DFT results

- MgHg3ZnTe5 (space group R3m), at 3 GPa: r2SCAN+D3(BJ)-ATM volume 31.3 Å³ per atom